We ran r²SCAN+rVV10 shifted to the HSE06 gap on SrAs₂O₄ [C2] and found that its n(589 nm) at 3° from the a axis is 1.82, its refractive index n for 589 nm light polarised almost normal to the a–b plane is 1.84 and its index of refraction along b at a wavelength of 589 nm is 1.87.

When LaTi4(PO4)6 [P1] is calculated with r²SCAN+U shifted to the HSE06 gap, the principal refractive index at 589 nm (axis inclined 31° to c) is 1.72, the RI (λ = 589 nm, close to the ac-plane normal) is 1.79 and the n(589 nm) at 6° from the a axis is 1.82.

We ran r²SCAN+rVV10 shifted to the HSE06 gap on BaGa₂GeSe₆ [P1] and found that its index of refraction at 589 nm along a principal axis tilted 37° from b is 2.74, its n(589 nm) at 27° from the a axis is 2.75 and its principal refractive index at 589 nm (axis inclined 56° to c) is 2.87.

When Na₃Fe(SO₄)₃ [R-3] is calculated with r²SCAN+U shifted to the HSE06 gap, the ordinary-ray index of refraction at a wavelength of 589 nm is 1.67 and the refractive index n_c at 589 nm is 1.68.

When C2H8N2O7V2Zn2 [P21] is calculated with r²SCAN+U+rVV10 shifted to the HSE06 gap, the principal refractive index at 589 nm (axis inclined 40° to c) is 1.89, the n(589 nm) at 19° from the a axis is 1.91 and the index of refraction along b at a wavelength of 589 nm is 1.96.

When AgHf₂TeO₈ [Cmmm] is calculated with r²SCAN shifted to the HSE06 gap, the refractive index n_a at 589 nm is 4.40, the index of refraction along b at a wavelength of 589 nm is 2.12 and the refractive index n_c at 589 nm is 2.41.

We ran r²SCAN+rVV10 shifted to the HSE06 gap on MgGeSb₂ [I-42d] and found that its ordinary-ray index of refraction at a wavelength of 589 nm is 3.70 and its refractive index n_c at 589 nm is 3.16.

We ran r²SCAN shifted to the HSE06 gap on BaTmF₅ [C2/c] and found that its n(589 nm) at 37° from the a axis is 1.54, its principal refractive index at 589 nm (axis inclined 39° to c) is 1.55 and its index of refraction along b at a wavelength of 589 nm is 1.56.

When SrPbI₄ [P2/m] is calculated with r²SCAN+rVV10 shifted to the HSE06 gap, the refractive index n_a at 589 nm is 2.24, the refractive index n_c at 589 nm is 2.29 and the index of refraction along b at a wavelength of 589 nm is 2.31.

We ran r²SCAN+rVV10 shifted to the HSE06 gap on BiHg₄Se₂Cl₅ [P2₁/c] and found that its index of refraction along b at a wavelength of 589 nm is 2.39, its principal refractive index at 589 nm (axis inclined 6° to c) is 2.51 and its RI at 589 nm (almost normal to the bc plane) is 2.66.

We ran r²SCAN shifted to the HSE06 gap on Na3AgO2 [Ibam] and found that its refractive index n_a at 589 nm is 2.01, its index of refraction along b at a wavelength of 589 nm is 1.99 and its refractive index n_c at 589 nm is 2.04.

We ran r²SCAN+rVV10 shifted to the HSE06 gap on BaGeS₃ [P2₁/c] and found that its index of refraction for 589 nm light polarized perpendicular to the bc-plane is 2.28, its index of refraction along b at a wavelength of 589 nm is 2.32 and its refractive index n_c at 589 nm is 2.45.